Calculated properties

Q: What does scalar-relativistic LDA give for an isolated pair of neutral Zn and Br atoms (lowest electronic state found, relative to the separate atoms) (remark: not checked against measurements)?
A: The interatomic potential at 0.25 Å is 10636.1 eV, the interatomic potential at 0.3 Å is 6973.3 eV, the interatomic potential at 0.35 Å is 4607.3 eV, the interatomic potential at 0.4 Å is 3184.5 eV, the interatomic potential at 0.45 Å is 2286.3 eV and the interatomic potential at 0.5 Å is 1664.7 eV.

Q: What does scalar-relativistic r²SCAN give for the isolated neutral Fe–Fe diatomic system (lowest-energy state found, with respect to the isolated atoms) (remark: not checked against measurements)?
A: The interatomic potential at 0.25 Å is 7369.0 eV, the interatomic potential at 0.3 Å is 4737.1 eV, the interatomic potential at 0.35 Å is 3215.8 eV, the interatomic potential at 0.4 Å is 2280.4 eV, the interatomic potential at 0.45 Å is 1595.4 eV and the interatomic potential at 0.5 Å is 1107.8 eV.

Q: What does scalar-relativistic CCSD(T) give for an isolated neutral N–S atom pair (lowest-energy state found, with respect to the isolated atoms) (remark: not checked against measurements)?
A: The interatomic potential at 0.8 Å is 67.33 eV, the interatomic potential at 0.9 Å is 35.20 eV, the interatomic potential at 1 Å is 16.32 eV, the interatomic potential at 1.1 Å is 5.613 eV, the interatomic potential at 1.2 Å is -0.215 eV and the interatomic potential at 1.3 Å is -3.157 eV.

Task: estimate the scalar-relativistic ωB97M-V result for an isolated neutral Rb–Ta atom pair (lowest-energy state found, with respect to the isolated atoms) (remark: not checked against measurements; lacks spin-orbit coupling, which matters here).
Answer: interatomic potential at 1.8 Å 9.320 eV, interatomic potential at 2 Å 4.357 eV, interatomic potential at 2.2 Å 2.094 eV, interatomic potential at 2.4 Å 0.918 eV, interatomic potential at 2.6 Å 0.188 eV and interatomic potential at 2.8 Å -0.234 eV